First-principles data

## GeTi2VO8 (space group Cmm2)
HSE03 results
remark: doubtful
calculated widest gap near the Fermi level: 2.340 eV

## Si₂SnGe (space group P4̄m2, tetragonal), neutral vacant Ge site, 32-atom supercell, elemental reference states
optB86b-vdW results
remark: doubtful: it includes the strain energy of another functional's geometry
formation energy: 3.11 eV